DFT results

[r2SCAN+rVV10] C₂₁H₁₆Cl₂O (C2/c): electrons per atom (filled shells, Cl 3p) = 5.1, band centre from the valence band top (filled shells, Cl 3p) = -3.70 eV
[r2SCAN meta-GGA] rubidium potassium lead fluoride (Rb₂KPbF₈) (P2/m): electrons per atom (filled shells, Rb 4p) = 6.0, band centre from the valence band top (filled shells, Rb 4p) = -6.52 eV, electrons per atom (filled shells, K 3p) = 6.0, band centre from the valence band top (filled shells, K 3p) = -9.32 eV, electrons per atom (filled shells, Pb 6s) = 0.8, band centre from the valence band top (filled shells, Pb 6s) = -5.45 eV
[r2SCAN meta-GGA] lanthanum nickel palladium arsenide (LaNiPdAs₂) (P4/nmm): electrons per atom (filled shells, La 5d) = 2.2, electrons per atom (filled shells, La 4f) = 0.2, band centre from the Fermi level (filled shells, La 4f) = -2.10 eV, electrons per atom (filled shells, Ni 3d) = 8.8, band centre from the Fermi level (filled shells, Ni 3d) = -2.37 eV, electrons per atom (filled shells, Pd 4d) = 9.3
[r2SCAN+rVV10] K2PI5 (I4mm): electrons per atom (filled shells, K 3p) = 6.0, band centre from the valence band top (filled shells, K 3p) = -13.40 eV, electrons per atom (filled shells, P 3p) = 2.8, electrons per atom (filled shells, I 5p) = 5.3, band centre from the valence band top (filled shells, I 5p) = -1.59 eV
[r2SCAN meta-GGA] La-Mg-Cu compound LaMg₆Cu₆ (Immm): electrons per atom (filled shells, La 5d) = 3.2, band centre from the Fermi level (filled shells, La 5d) = -1.75 eV, electrons per atom (filled shells, La 4f) = 0.1, band centre from the Fermi level (filled shells, La 4f) = -1.70 eV, electrons per atom (filled shells, Cu 3d) = 9.8, band centre from the Fermi level (filled shells, Cu 3d) = -3.01 eV
[r2SCAN meta-GGA] yttrium iridium silver carbide (Y₂IrAgC) (P4/mmm): electrons per atom (filled shells, C 2p) = 3.4, band centre from the Fermi level (filled shells, C 2p) = -4.20 eV
[r2SCAN meta-GGA] EuZnSbF (P4/nmm): electrons per atom (filled shells, Sb 5s) = 1.6, band centre from the valence band top (filled shells, Sb 5s) = -9.94 eV, electrons per atom (filled shells, Sb 5p) = 4.3, band centre from the valence band top (filled shells, Sb 5p) = -3.09 eV, electrons per atom (filled shells, F 2p) = 5.5, band centre from the valence band top (filled shells, F 2p) = -7.22 eV
[r2SCAN meta-GGA] strontium platinum oxide (Sr₂Pt₂O₇) (Fd3̄m): electrons per atom (filled shells, Pt 5d) = 7.4, band centre from the Fermi level (filled shells, Pt 5d) = -4.22 eV, electrons per atom (filled shells, O 2p) = 4.9, band centre from the Fermi level (filled shells, O 2p) = -2.82 eV
[r2SCAN+U] indium rhodium plutonium oxide (InRhPuO₆) (P3̄1c): electrons per atom (filled shells, In 5s) = 0.6, band centre from the valence band top (filled shells, In 5s) = -6.19 eV, electrons per atom (filled shells, In 5p) = 0.7, band centre from the valence band top (filled shells, In 5p) = -4.68 eV, electrons per atom (filled shells, Rh 4d) = 7.1, band centre from the valence band top (filled shells, Rh 4d) = -2.91 eV
[r2SCAN meta-GGA] Sc₄AsP₂ (Cmcm): electrons per atom (filled shells, Sc 3d) = 1.9, band centre from the Fermi level (filled shells, Sc 3d) = -2.40 eV, electrons per atom (filled shells, As 4s) = 1.6, band centre from the Fermi level (filled shells, As 4s) = -11.28 eV, electrons per atom (filled shells, As 4p) = 4.1, band centre from the Fermi level (filled shells, As 4p) = -3.23 eV
[r2SCAN+rVV10] yttrium iodide (YI₄) (C2/m): electrons per atom (filled shells, Y 4d) = 1.8, electrons per atom (filled shells, I 5p) = 5.2, band centre from the valence band top (filled shells, I 5p) = -1.66 eV
[r2SCAN+U+rVV10] iron(III) fluoride (FeF₃) (C2/m): electrons per atom (filled shells, Fe 3d) = 5.5, band centre from the valence band top (filled shells, Fe 3d) = -5.07 eV, electrons per atom (filled shells, F 2p) = 5.7, band centre from the valence band top (filled shells, F 2p) = -2.21 eV
[r2SCAN meta-GGA] Cu2Au3Ge (P4/mmm): electrons per atom (filled shells, Ge 4p) = 2.6, band centre from the Fermi level (filled shells, Ge 4p) = -4.07 eV
[r2SCAN meta-GGA] vanadium iron germanide (VFe₄Ge) (C2/m): electrons per atom (filled shells, Ge 4p) = 3.3, band centre from the Fermi level (filled shells, Ge 4p) = -4.47 eV
[r2SCAN meta-GGA] scandium zirconium gallium nitride (Sc₂ZrGaN) (P4/mmm): electrons per atom (filled shells, Sc 3d) = 1.8, band centre from the Fermi level (filled shells, Sc 3d) = -2.42 eV, electrons per atom (filled shells, Zr 4d) = 2.9, band centre from the Fermi level (filled shells, Zr 4d) = -2.48 eV, electrons per atom (filled shells, Ga 4s) = 1.2, band centre from the Fermi level (filled shells, Ga 4s) = -6.97 eV
[r2SCAN meta-GGA] Mn-Pd-Sn compound MnPd₄Sn (C2/m): electrons per atom (filled shells, Mn 3d) = 5.4, band centre from the Fermi level (filled shells, Mn 3d) = -3.34 eV, electrons per atom (filled shells, Pd 4d) = 9.4, band centre from the Fermi level (filled shells, Pd 4d) = -2.92 eV, electrons per atom (filled shells, Sn 5s) = 1.3, band centre from the Fermi level (filled shells, Sn 5s) = -8.40 eV
[r2SCAN meta-GGA] La-Sc-Zn compound LaScZn₁₀ (Pmmm): electrons per atom (filled shells, Zn 3d) = 10, band centre from the Fermi level (filled shells, Zn 3d) = -7.73 eV
[r2SCAN meta-GGA] lautite (CuAsS): electrons per atom (filled shells, Cu 3d) = 9.7, band centre from the Fermi level (filled shells, Cu 3d) = -2.90 eV, electrons per atom (filled shells, As 4s) = 1.7, band centre from the Fermi level (filled shells, As 4s) = -12.06 eV, electrons per atom (filled shells, As 4p) = 3.2, electrons per atom (filled shells, S 3p) = 4.7
[r2SCAN meta-GGA] Rb₂BrClF₈ (Immm): electrons per atom (filled shells, Rb 4p) = 6.0, band centre from the valence band top (filled shells, Rb 4p) = -8.21 eV, electrons per atom (filled shells, Br 4p) = 3.3, band centre from the valence band top (filled shells, Br 4p) = -3.93 eV, electrons per atom (filled shells, Cl 3p) = 3.5, band centre from the valence band top (filled shells, Cl 3p) = -4.92 eV
[r2SCAN meta-GGA] Eu-In compound Eu₈In₃ (P1̄): electrons per atom (filled shells, Eu 5d) = 1.4, band centre from the Fermi level (filled shells, Eu 5d) = -1.26 eV, electrons per atom (filled shells, Eu 4f) = 6.9, band centre from the Fermi level (filled shells, Eu 4f) = -0.45 eV, electrons per atom (filled shells, In 5s) = 1.1, band centre from the Fermi level (filled shells, In 5s) = -5.13 eV
[r2SCAN+rVV10] C₁₆H₁₉FO (P2₁): electrons per atom (filled shells, F 2p) = 5.3, band centre from the valence band top (filled shells, F 2p) = -4.91 eV
[r2SCAN+rVV10] Pt-Bi compound PtBi₅ (Cm): electrons per atom (filled shells, Pt 5d) = 9.0, band centre from the Fermi level (filled shells, Pt 5d) = -3.58 eV, electrons per atom (filled shells, Bi 6s) = 1.9, band centre from the Fermi level (filled shells, Bi 6s) = -10.92 eV, electrons per atom (filled shells, Bi 6p) = 3.1, band centre from the Fermi level (filled shells, Bi 6p) = -2.92 eV
[r2SCAN+U] 4H-barium manganite: electrons per atom (filled shells, Ba 5p) = 5.9, band centre from the valence band top (filled shells, Ba 5p) = -10.21 eV, electrons per atom (filled shells, Mn 3d) = 4.8, band centre from the valence band top (filled shells, Mn 3d) = -3.73 eV, electrons per atom (filled shells, O 2p) = 5.1, band centre from the valence band top (filled shells, O 2p) = -2.18 eV
[r2SCAN meta-GGA] Sr3LaAl8 (R3m): electrons per atom (filled shells, La 5d) = 2.5, band centre from the Fermi level (filled shells, La 5d) = -1.95 eV, electrons per atom (filled shells, La 4f) = 0.2, band centre from the Fermi level (filled shells, La 4f) = -1.24 eV, electrons per atom (filled shells, Al 3p) = 2.4, band centre from the Fermi level (filled shells, Al 3p) = -2.55 eV